Calculated properties

DLPNO-CCSD(T)/CBS//B3LYP-D4 plus ωB97M-V/SMD solvation gives neutral Ga–P bond hydrolysis in Ga(OH)2(H2O)–PH2 (GaP cluster model) in water (2 further explicit waters, in pure water, hydrolysis) (remark: this method missed its lab check; includes the metal's uptake of water; the metal may hold too few waters) a free energy of the intermediate with respect to the isolated reactants at 25 °C (bond unbroken, no new group on the metal center except water) of 20.8 kJ mol⁻¹.

DLPNO-CCSD(T)/CBS//B3LYP-D4 plus ωB97M-V/SMD solvation predicts that aqueous-phase oxidation by H2O2 of the Si-H bond in silicon modeled as a Si(SiH3)2(OH)-H cluster (3 further explicit waters, etchant at 1 mol/L, multistep oxidation) (remark: this method missed its lab check) has a G(adduct intermediate) − G(separated reactants) at 25 °C of 86.6 kJ mol⁻¹ and a Gibbs free energy of TS2 (H–O formation, Si–H and O–O cleavage, H transfer) relative to the separated reactants at 25 °C of 124.8 kJ mol⁻¹.

ωB97M-V/C-PCM//B3LYP-D4 gives the aqueous WO2(OH)-OWO2OH + H3PO4 reaction (W–O cleavage, WO3 cluster model) (3 further explicit waters, etchant at 1 mol/L, a path on which the metal first binds the new group) (remark: this method missed its lab check; includes the metal's uptake of water; the metal may hold too few waters; forms with a further bridge, which can be much lower, were left out) a relative Gibbs energy ΔG of the intermediate (bond uncleaved, incoming non-water group bound to the metal, 25 °C, separated reactants as zero) of -90.6 kJ mol⁻¹, a ΔG of TS2 vs. separated reactants (W–O cleavage, 25 °C) of -18.5 kJ mol⁻¹ and a relative Gibbs energy of the post-reaction complex (25 °C, separated reactants as zero) of -45.9 kJ mol⁻¹.

ωB97M-V/SMD//B3LYP-D4 predicts that the Sn(OH)3-NHSn(OH)3 + HCl reaction in water (Sn–N cleavage, cluster model of an oxidized Sn nitride surface) (3 further explicit waters, etchant at 1 mol/L, its parts already together, a path on which the metal first binds the new group) (remark: this method missed its lab check; includes the metal's uptake of water; the metal may hold too few waters; forms with a further bridge, which can be much lower, were left out) has a relative Gibbs energy ΔG of the intermediate (bond uncleaved, incoming non-water group bound to the metal, 25 °C, separated reactants as zero) of -150.3 kJ mol⁻¹ and a relative Gibbs energy of the post-reaction complex (25 °C, separated reactants as zero) of -160.1 kJ mol⁻¹.